| compound | space group | case | functional | remark | result |
|---|---|---|---|---|---|
| γ-lithium orthothiophosphate | - | I(S) (site 2 of 3), sublattice concentration 1/16 | PBEsol | - | net spin magnetization integrated over the cell 1 Bohr magnetons; largest local magnetic moment (spin contribution) 0.234 Bohr magnetons |
| WAs | No. 109 | (110) face, slab thickness = 3.5 Å | PBEsol | - | vacuum work function 4.54 eV |
| Y3PdZn2 | No. 123 | (110) face, slab thickness = 7.5 Å | r²SCAN | - | vacuum work function 3.41 eV |
| SrAuZnSi2 | No. 119 | (100) face, slab thickness = 4.3 Å | N12 | - | electronic DOS in a window of about ±0.2 eV centered on the Fermi energy 0.327 states/eV per atom |
| YScAuAg | No. 216 | (110) face, slab thickness = 9.8 Å | PET-MAD-S 1.6 (machine-learned potential) | - | surface energy 1.09 J/m2 |
| KAcSeTe | No. 160 | (11-20) face, slab thickness = 4.6 Å | r²SCAN | - | VBM depth below vacuum 4.94 eV |
| Li2MnBr4 | Cmmm | Pt substituting for Li, 1 in 8 | mTASK | - | net spin magnetization integrated over the cell 21 Bohr magnetons; largest local magnetic moment (spin contribution) 4.678 Bohr magnetons |
| VNbO4 | No. 88 | (001) face, slab thickness = 7.6 Å | BEEF-vdW | - | vacuum work function 5.01 eV |
| Sc4IrCu2Zn | R-3m | (10-10) surface, 4.0 Å film | r²SCAN | - | electronic DOS in a window of about ±0.2 eV centered on the Fermi energy 0.926 states/eV per atom |
| LaPt3B | No. 6 | - | r²SCAN | - | electronic DOS in a window of about ±0.4 eV centered on the Fermi energy 0.166 states/eV per atom |
| Ta2NbWC2 | P3m1 | - | OFR2 | doubtful: it includes the strain energy of another functional's geometry | formation energy from the elements -0.51 eV per atom |
| CsCdN3O6 | No. 146 | H(i) (q = 0), 33-atom simulation cell | OFR2 | - | net spin magnetization integrated over the cell 1 Bohr magnetons; largest local magnetic moment (spin contribution) 0.444 Bohr magnetons |